- Ruddlesden-Popper Ba5Zr4O13, stress-free, space group Ccce, the ideal Ruddlesden-Popper cell's axes a ≤ b, single domain at 0 K and fixed strain: r²SCAN+rVV10 with PBEsol's Born charges and ε∞ (remark: its symmetry isn't settled) static permittivity along a 45.9, static permittivity along b 45.9, static permittivity along c 30.4
- boron nitride (BN) (space group F4̄3m, no. 216), Cr_{B}, charge +1, spin 1, about Td symmetry, nucleus: B with 4 N at 1.55 to 1.57 Å, 4.44 Å from the atom with the most spin, mean of 12 alike: HSE (remark: in a test radical the isotropic part was over 25% off the all-electron value) principal ¹¹B hyperfine value (smallest in size) -0.09 MHz, principal ¹¹B hyperfine value (middle in size) -0.15 MHz, principal ¹¹B hyperfine value (largest in size) 0.71 MHz, core-polarization part of the isotropic ¹¹B hyperfine coupling 0.00 MHz
- bare Mo(110), gain peak (mostly the antisymmetric deformation of CH3 bonded to C) in the infrared difference spectrum (after less before, reacting groups only, field normal to the surface, 20 cm-1 line width) of the step AlMe2(OiPr) → AlMe(OiPr)* + Me*, 1.1 nm² cell: r²SCAN+rVV10 (remark: such values missed their lab check in r2SCAN+rVV10; the product may have lower forms) harmonic wavenumber 1471 cm-1
- isolated TiO₂(101) slab of 6 cation layers cleaved from bulk anatase (I41/amd), 2×1 cell, bare faces, 2 aluminum in place of titanium and 1 oxygen vacancy per 39 Å² cell, dopants in the middle layers: one-shot HSE06 on r²SCAN+rVV10 orbitals and geometries (remark: not checked against measurements; the k-mesh can miss a band edge) ionisation energy (face with the higher vacuum level) 8.50 eV, ionisation energy (face with the lower vacuum level) 8.34 eV
- bare Cu₂O(111) surface, O atom (in C11H19O2; bonded to C, and to Cu of the surface; one of 2 alike) of reacted 2,2,6,6-tetramethyl-3,5-heptanedione (enol) (split into C11H19O2 (on Cu) and H (on O)), at a coverage of 0.81/nm²: r²SCAN ΔSCF on r²SCAN+rVV10 geometries (remark: its lab check passed, but had no case like this; another termination may be more stable; the surface is metastable, as it has a lower form; includes a rearrangement of the slab; other products may be lower; less sure, as electrons probably drifted into a level that the hole pulls down) core-level O 1s binding energy (from the vacuum level of the adsorbate-free surface, calibrated to one measured line) 536.81 eV, core-level O 1s binding-energy shift (relative to the substrate's own line) 1.08 eV, final-state (screening) part of the O 1s shift (relative to the substrate's own line) 1.04 eV
- polar orthorhombic (Pca21) Hf0.5Zr0.5O2 with Ca on 6.25% of the cation sites and compensating vacancies on 3.12% of the O sites, (001) film at 0% biaxial strain, one quasi-random Hf15Zr15Ca2O62 cell, uniform polarization reversal with oxygen crossing the cation planes, through Pbcm: r²SCAN (remark: not checked against measurements) switching barrier 153.5 meV per formula unit, energy of the reversed state relative to the start, with the dopants left in place 1.3 meV per formula unit, spontaneous polarization (half the charge switched along c) 65.0 μC/cm²
- gaseous GeHMeCl, name: chlorohydrido(methyl)germanium: binary-encounter-Bethe (BEB) theory on Hartree-Fock orbitals with an ωB97M-V threshold (remark: this method missed its lab check) peak total electron-impact ionization cross section 9.96 Å²
- gaseous B(NH2)3, name: triaminoborane: binary-encounter-Bethe (BEB) theory on G0W0 levels//ωB97X-D3(BJ) (remark: this method missed its lab check) peak total electron-impact ionization cross section 10.5 Å²